* NH3 surface species on tetragonal MoSi2(110) with Mo and Si in the outermost layer: detailed balance with unit sticking on RPBE//rev-vdW-DF2 (remark: the same calculation in rev-vdW-DF2 missed its lab check on binding energies) lg(k_des/s⁻¹) at T = 200 °C 8.8, lg(k_des/s⁻¹) at T = 300 °C 9.9, lg(k_des/s⁻¹) at T = 400 °C 10.7
* pristine (100) surface of TiN, reaction [C2F3O2]* + MoCl5 → Cl* + [C2F3O2]MoCl4* at a full inhibitor layer of CF3COOH (bound by CF3COOH → C2O2F3* + ½ H2; 5.6 per nm²), 1.78 nm² of surface per supercell: optB88-vdW//r2SCAN+rVV10 (remark: not checked against measurements; from a constrained structure, not a true saddle) E_TS relative to the separated reactants 3.56 eV, activation energy E_a referenced to the adsorbed state 4.03 eV
* the gas-phase reaction AlH(CH3)Br → AlH(CH3) + Br: ωB97M(2)//PBE0-D3(BJ) (remark: not checked against measurements) reaction enthalpy at 298 K 441.5 kJ mol⁻¹
* alpha-aluminium oxide, point defect Ni_Al, lowest-energy structure taken separately for each charge: DD-r2SCAN (remark: not checked against measurements) relaxation volume in charge state 0 1.2 Å3
* wolfram (space group Im-3m, #229), yttrium replacing tungsten at the pure screw (1/2)⟨111⟩ dislocation, Burgers vector b = 1/2⟨111⟩, ξ = ⟨111⟩, linear defect density of 1 per 8.2 Å: r2SCAN on PBEsol geometries (remark: this method missed its lab check) binding energy to the dislocation (positive = attractive) 0.55 eV
* Cl-covered Nb(110) (4.9 Cl atoms per nm² on the terrace), etch step *NbOCl2 + *Cl → NbOCl3(g) (the Nb is an adatom, and takes Cl from the terrace), periodic surface cell, 1.23 nm² in area: r2SCAN+rVV10 Bader charge of the reacting Cl atom in the activated complex -0.73 e
* SrHfO3 (perovskite), (111) film at 0% biaxial strain, space group Pnma, pseudocubic axes a ≤ b ≤ c, single domain at 0 K and fixed strain: LDA (remark: not checked against measurements) minimum principal static relative permittivity 26.2, intermediate principal component of the diagonalized static dielectric tensor 28.9, maximum static dielectric eigenvalue ε_max 29.4
* a 6-atom Pd cluster on α-cristobalite SiO2(101) with 4.9 single silanols per nm², lowest form found, unreacted with the surface: r2SCAN+rVV10 (remark: this method missed its lab check; may include a change of the surface itself) island binding energy per atom with respect to well-separated adatoms (> 0 if bound) 1.04 eV, mean adsorption energy per atom relative to free atoms (positive = exothermic) 2.50 eV, fragmentation energy into adsorbed clusters of 4 and 2 atoms 2.28 eV
* isolated slab with 6 metal-atom layers built from bulk non-polar Pbcn Hf0.5Zr0.5O2 in the (100) orientation, cations ordered in alternating Hf and Zr planes, 1 H2O added to each face of the 30 Å² surface cell, Miller indices for a 4.9 × 5.7 × 5.2 Å cell: one-shot HSE06 on r2SCAN+rVV10 orbitals and geometries (remark: this method missed its lab check; sensitive to the arrangement of H; the k-mesh can miss a band edge) ionization energy from the bulk VBM averaged over both surfaces 7.92 eV
* amorphous ternary oxide containing gallium and zinc in a mole ratio of 5 to 1, O atom (bonded to 3 Ga; 3.45 Å from the defect) at interstitial H (charge -1; as a hydroxyl; nearest metals Ga at 2.6 Å, Zn at 2.7 Å, Ga at 3.1 Å, Ga at 3.2 Å and Ga at 3.3 Å): r2SCAN (remark: such values missed their lab check; a learned potential made the glass; metals trap two of the electrons, and in HSE06 such forms are almost never as stable as charge +1; includes a lasting rearrangement of the glass) C_Q(¹⁷O) 5.53 MHz, electric field gradient asymmetry parameter 0.05
* scandium trialuminide (space group Pm-3m, #221), point defect Ge_Al: r2SCAN + defect scattering theory (remark: not checked against measurements) specific residual resistivity (dilute limit) 1.50 μΩ cm per at.%
* Ba- and Nb-codoped o-HfO2 (Pca2₁), Ba at 3.12% and Nb at 6.25% of the cation sublattice, fully relaxed (zero stress), one Hf29Nb2BaO64 SQS realization, single ferroelectric domain, Voigt axes 1 ∥ long lattice vector and 3 ∥ P counted from fluorite: r2SCAN (remark: not checked against measurements) piezo coefficient d33 -1.7 pm/V, piezo coefficient d31 -5.8 pm/V, piezo coefficient d32 -1.6 pm/V, piezo coefficient d15 -3.3 pm/V, piezo coefficient d24 8.7 pm/V, thin-film piezoelectric coefficient d33,f along c, substrate-clamped -3.78 pm/V
* gaseous InMe(AsH3)⁺, doublet, cation of: (arsine)(methyl)indium: ωB97X-D3(BJ) zero-point vibrational energy 1.618 eV
* P21/c-phase ZrO2 with 3.12% of cation sites Y, 3.12% of cation sites Ga and 1.56% of O sites vacant to compensate charge, unstressed, disorder represented by a single Zr30YGaO63 quasirandom cell: r2SCAN (remark: not checked against measurements) energy difference from the polar Pca2_1 phase, E − E(Pca2_1) -44.0 meV per formula unit
* appearance of Cl⁺ from gaseous HfCl2Br2 under electron impact (co-products: HfClBr2 + 2 e⁻): PBE0-D3(BJ)//ωB97X-D3(BJ) (remark: not checked against measurements) thermochemical threshold at 0 K 18.15 eV
* gas-phase reaction BiBr3 + H2O → BiBr2(OH) + HBr: transition-state theory on CCSD(T)//ωB97M-V (remark: not checked against measurements; the saddle lies below the separated products; the barrier from the reactants' complex may be much higher) decadic logarithm of the rate per molecule (s⁻¹) at T = 200 °C with 100 Pa of the co-reactant -3.6, decadic logarithm of the rate per molecule (s⁻¹) at T = 300 °C with 100 Pa of the co-reactant -2.4, decadic logarithm of the rate per molecule (s⁻¹) at T = 400 °C with 100 Pa of the co-reactant -1.6
* the reaction CH3C(O)CH2O* + O* → CH2C(O)CH2O* + OH* on Cu(111): r2SCAN+rVV10//rev-vdW-DF2 (remark: the same calculation in rev-vdW-DF2 missed its lab check) E_a relative to separately adsorbed reactants 0.36 eV
* Si_Al substitutional defect at the Σ9 (221)[1-10] symmetric tilt GB in NiAl (CsCl type), one Al atom replaced by solute per 0.74 nm² of GB, 2.3 Å from the boundary plane: r2SCAN (remark: not checked against measurements) segregation energy relative to a substitutional site in bulk NiAl (negative = favorable segregation) -0.30 eV
* beta-Si3N4 (space group P63/m), Nb on Si's site, net spin 1 μB at charge 0 and 2 μB at charge -1: r2SCAN (remark: such values missed their lab check) emission FWHM at 0 K for electron capture in charge state 0 0.51 eV, luminescence band width at 0 K for capture of a hole by the defect with charge -1 0.51 eV
* one Ir atom on free-standing monolayer 1T-PtSe2 with two Se vacancies, one in each face and as close as they can be: HSE06+rVV10 on r2SCAN+rVV10 geometries (remark: the same calculation in r2SCAN+rVV10 missed its lab check; a lower state that displaces an atom of the sheet isn't counted) binding energy at the most stable site, relative to the free atom (positive = bound) 5.70 eV, most favourable site energy, adatom on the perfect sheet taken as zero -2.32 eV
* CuAl2 (space group I4/mcm), free-standing 1.41 nm thick (110) film, 13 atomic layers, both faces Al-terminated and cut 1.35 Å above the next Al layer: r2SCAN g(E_F), electronic density of states per atom at the Fermi level 0.355 states/(eV atom)
* reaction WOS2(g) + e⁻ → WOS⁺(g) + S(g) + 2e⁻: CCSD(T)//ωB97X-D3(BJ) (remark: not checked against measurements; some of this molecule's thresholds have a large triples correction) thermochemical threshold at 0 K 12.90 eV
* ferroelectric orthorhombic hafnium dioxide, point defect Si_i, optimal growth conditions for doping, Si at 0 eV on a chemical-potential scale where the pure element is 0: r2SCAN with HSE06 band edges (remark: a lower state may be missing; not checked against measurements) formation energy E_f of the defect with charge +3 for a Fermi level at the top of the valence band -5.02 eV, formation energy E_f of the defect with charge +2 for a Fermi level at the top of the valence band -2.09 eV, formation energy E_f of the defect with charge +1 for a Fermi level at the top of the valence band 2.46 eV, formation energy E_f of the defect with charge 0 for a Fermi level at the top of the valence band 6.87 eV, formation energy E_f of the defect with charge -1 for a Fermi level at the top of the valence band 12.05 eV, formation energy E_f of the defect with charge -2 for a Fermi level at the top of the valence band 16.52 eV
* anatase TiO2 with 1 Si for Ti in 8 formula units, stress-free, space group P-42m, the ideal anatase cell's axes a ≤ b, single domain at 0 K and fixed strain: PBEsol (remark: the same calculation in r2SCAN+rVV10 missed its lab check) effective k value along b over ±1 MV/cm 45.5, induced polarization ΔP along b at E = 1 MV/cm 3.94 μC cm⁻², charged energy density for a b-axis field of 1 MV/cm 1.96 J/cm³